francium indium telluride Fr₅InTe₄ (C2)
functional: r2SCAN+rVV10
cell volume per atom: 51.4 Å³/atom

Sc-Ti-Mn-Fe compound ScTiMn₃Fe (C2/m)
functional: r²SCAN
spin-spiral energy gain over the lowest collinear state: 0.0 meV per magnetic atom
magnitude of the spin-spiral wave vector q: 0 ° per nm
deviation from collinearity of the nearest mutually rotated spins in the spin spiral: 0.00 degrees
portion of the energy cost of twisting the magnetic order offset by frustrated couplings: 5 %